DFT results

Q: What does DFT (r2SCAN) give for the (0001) surface plane of VCu3SeS3 [R3m, #160] (terminated by 3 Cu, with SeS3 beneath and, on the other side, V-terminated, with SeS3 beneath)?
A: The mean surface energy is 0.65 J/m², the empty surface states below conduction bottom is 1.00 eV and the mean tensile surface stress averaged over directions is 0.3 N/m.

Q: What does DFT (r2SCAN) give for a neutral lanthanum vacancy in TaLaON2 [Fmmm, #69] (La-rich) (remark: Another defect let the crystal relax to a form that is 4 meV per atom lower, so the crystal is unstable at 0 K)?
A: The unrelaxed formation energy is 10.04 eV.

Q: What does r2SCAN+rVV10 with HSE06 band edges give for a copper interstitial in ZrCu2Te3 [C2/m, #12] (at the allowed chemical potentials that minimize its formation energy)?
A: The formation energy with Fermi level in mid gap is 0.70 eV.

Task: estimate the hybrid DFT (HSE06) result for the (011) surface of V2P4S13 [P-1] (ending in 2 S over 2 S and S, from the bulk band edges).
Answer: electron affinity 4.52 eV

Task: estimate the DFT (r2SCAN) result for aluminum replacing hafnium complexed with magnesium replacing hafnium in ordered Hf0.5Zr0.5O2 [Pc, #7] (chemically ordered alloy).
Answer: binding energy (positive if they attract) (Al_Hf(-1) + Mg_Hf(-2) → Al_Hf–Mg_Hf(-3)) -0.07 eV

Task: estimate the hybrid DFT (HSE06) result for boron replacing carbon complexed with fluorine replacing carbon in 4H-SiC [P6_3mc, #186] (remark: shallow levels aren't counted).
Answer: highest stable charge 2 e and lowest stable charge 0 e

Task: estimate the DFT (r2SCAN) result for a random alloy of Ta0.5Ti1.5GaC [P6_3/mmc, #194].
Answer: volume 13.7 Å³/atom

Q: What does r2SCAN+rVV10 with HSE06 band edges give for a bromine vacancy in Rb2OHBr [P2_1/m, #11]?
A: The emission width at 300 K (hole capture at charge 0) is 0.45 eV.